First-principles data

## GaAl5P5As (Cm), -2% isotropic strain within the (001) plane
SCAN+rVV10 results
energy relative to the unstrained cell: 9.833 meV/atom
mean in-plane stress, positive in tension: -3.923 GPa

## KSrCO3F (P-6m2), -1% isotropic strain within the (0001) plane
AM05 results
energy relative to the unstrained cell: 1.477 meV/atom
mean in-plane stress, positive in tension: -1.170 GPa

## Cu2O (Pn-3m), -1.5% uniaxial strain along [110]
MS0 results
energy relative to the unstrained cell: 0.467 meV/atom
uniaxial stress, positive in tension: -0.534 GPa

## ordered In0.2Al0.8P0.2As0.8 (R3m), +3% isotropic strain within the (0001) plane
r2SCAN meta-GGA results
energy relative to the unstrained cell: 20.40 meV/atom
mean in-plane stress, positive in tension: 4.455 GPa

## rock-salt SnTe (Fm-3m), -2.25% uniaxial strain along [001], other dimensions held
vdW-DF3-opt1 results
energy relative to the unstrained cell: 7.761 meV/atom
uniaxial stress, positive in tension: -3.471 GPa

## TiRh7 (Fm-3m), +2% biaxial strain in the (001) plane
PET-MAD-S 1.6 (machine-learned potential) results
energy relative to the unstrained cell: 11.63 meV/atom
mean in-plane stress, positive in tension: 6.522 GPa

## ordered Sn0.25Si0.25Ge0.5 (P3m1), +3% biaxial (0001) strain at constant perpendicular cell length
PET-OMat-S (machine-learned potential) results
energy relative to the unstrained cell: 18.61 meV/atom
mean in-plane stress, positive in tension: 3.534 GPa

## alpha-silver gallium oxide, uniaxial strain ε = -1% along [11-20]
PET-OMAD-S (machine-learned potential) results
energy relative to the unstrained cell: 0.763 meV/atom
uniaxial stress, positive in tension: -2.048 GPa

## germanium-III, -1.5% isotropic strain within the (001) plane
SevenNet-0 (machine-learned potential) results
energy relative to the unstrained cell: 1.878 meV/atom
mean in-plane stress, positive in tension: -0.948 GPa

## Ge3Si7 (Imm2), +0.5% uniaxial strain along [010]
Tersoff (force field) results
energy relative to the unstrained cell: 0.228 meV/atom
uniaxial stress, positive in tension: 0.712 GPa

## LiNbO3-type magnesium titanate (R3c), +1% isotropic strain within the (10-10) plane
MACE-MPA-0 (machine-learned potential) results
energy relative to the unstrained cell: 1.788 meV/atom
mean in-plane stress, positive in tension: 2.674 GPa

## γ-silicon nitride (Fd-3m), uniaxially strained by +2.4% along [001], zero transverse strain
MS0 results
energy relative to the unstrained cell: 7.719 meV/atom
uniaxial stress, positive in tension: 12.67 GPa

## YAlO3 (Pnma), +1.2% uniaxial strain along [100]
DFT (PBEsol) results
energy relative to the unstrained cell: 1.053 meV/atom
uniaxial stress, positive in tension: 2.776 GPa

## BiMoN3 (Cmcm), -2% biaxial strain in the (001) plane
r2SCAN meta-GGA results
energy relative to the unstrained cell: 8.643 meV/atom
mean in-plane stress, positive in tension: -5.096 GPa

## SrMg2Ti2O7 (Imm2), -1% uniaxial strain along [100]
MACE-MPA-0 (machine-learned potential) results
energy relative to the unstrained cell: 0.635 meV/atom
uniaxial stress, positive in tension: -1.742 GPa

## MgC2 (P42/mnm), +0.8% biaxial strain in the (110) plane
DFT (PBEsol) results
energy relative to the unstrained cell: 0.803 meV/atom
mean in-plane stress, positive in tension: 1.550 GPa

## ordered Cd0.25Zn0.75Se0.25Te0.75 (Amm2), -0.5% isotropic strain within the (010) plane
DFT-LDA results
energy relative to the unstrained cell: 0.423 meV/atom
mean in-plane stress, positive in tension: -0.508 GPa

## Al2PAs (Pmc21), +0.5% uniaxial strain along [100]
DFT (PBEsol) results
energy relative to the unstrained cell: 0.179 meV/atom
uniaxial stress, positive in tension: 0.563 GPa

## Mg2PbSiSb4 (I-4), +0.8% biaxial strain in the (001) plane
DFT (PBEsol) results
energy relative to the unstrained cell: 0.565 meV/atom
mean in-plane stress, positive in tension: 0.342 GPa

## magnesium metavanadate (C2/m), uniaxially strained by -3.6% along [100], zero transverse strain
DFT (PBEsol) results
remark: doubtful: a label or description may not fit the structure that was computed
energy relative to the unstrained cell: 2.809 meV/atom
uniaxial stress, positive in tension: -1.924 GPa

## magnesium sulfide (P4_2/mnm), -1% isotropic strain within the (110) plane
PET-MAD-S 1.6+D3(BJ) (machine-learned potential) results
energy relative to the unstrained cell: 1.522 meV/atom
mean in-plane stress, positive in tension: -1.012 GPa

## tantalum arsenide (I4_1md), [001], [110] shear strain component = +3%
r2SCAN meta-GGA results
energy relative to the unstrained cell: 4.286 meV/atom
shear stress: 2.695 GPa

## ordered Mg0.4Cd0.6Te (R3m), -2% isotropic strain within the (10-10) plane
DFT (PBEsol) results
energy relative to the unstrained cell: 4.852 meV/atom
mean in-plane stress, positive in tension: -1.144 GPa

## lithium orthoniobate (I4/mmm), +1.5% biaxial (110) strain at constant perpendicular cell length
PET-OMat-S+D3(BJ) (machine-learned potential) results
energy relative to the unstrained cell: 3.484 meV/atom
mean in-plane stress, positive in tension: 4.183 GPa

## Sn2HfSiO6 (R3), -2% biaxial strain in the (0001) plane
r2SCAN+rVV10 results
energy relative to the unstrained cell: 10.30 meV/atom
mean in-plane stress, positive in tension: -5.587 GPa

## ilmenite-type sodium niobate (R-3), -1% isotropic strain within the (0001) plane
r2SCAN meta-GGA results
energy relative to the unstrained cell: 2.392 meV/atom
mean in-plane stress, positive in tension: -3.028 GPa

## K2NiF4-type Rb2MgF4 (I4/mmm), +3% uniaxial strain along [100]
MACE-MPA-0 (machine-learned potential) results
energy relative to the unstrained cell: 2.653 meV/atom
uniaxial stress, positive in tension: 1.602 GPa

## Sn3SeS5 (P3m1), +1.5% isotropic strain within the (0001) plane
PET-MAD-S 1.6+D3(BJ) (machine-learned potential) results
energy relative to the unstrained cell: 5.108 meV/atom
mean in-plane stress, positive in tension: 2.275 GPa

## ordered In0.6Ga0.4P0.6As0.4 (Imm2), +2% biaxial (001) strain at constant perpendicular cell length
r2SCAN+D4 results
energy relative to the unstrained cell: 9.191 meV/atom
mean in-plane stress, positive in tension: 2.906 GPa

## zirconium trisulfide (P2_1/m), uniaxial strain ε = +2% along [100]
rVV10 results
energy relative to the unstrained cell: 2.307 meV/atom
uniaxial stress, positive in tension: 1.753 GPa

## digallium pentatelluride (I4/m), uniaxial strain ε = -1.2% along [001]
AM05 results
energy relative to the unstrained cell: 0.820 meV/atom
uniaxial stress, positive in tension: -0.675 GPa

## tungsten dinitride (Fd-3m), +2.4% isotropic strain within the (001) plane
PET-OMAD-S (machine-learned potential) results
energy relative to the unstrained cell: 7.726 meV/atom
mean in-plane stress, positive in tension: 2.036 GPa